Computed values

ordered Sc0.75Al0.25N (space group #221)
functional: r2SCAN
remark: doubtful: it includes the strain energy of another functional's geometry
energy of mixing from ScN and AlN in the Fm-3m structure: 144.6 meV/atom

ordered Sc0.5Al0.5N (space group #123)
functional: LDA
energy of mixing from ScN and AlN in the Fm-3m structure: 182.7 meV/atom
shear modulus (Hill average): 192.8 GPa
Young's modulus (Hill average): 457.5 GPa
Poisson's ratio (Hill average): 0.186
longitudinal speed of sound in a polycrystal: 10.83 km/s
transverse speed of sound in a polycrystal: 6.723 km/s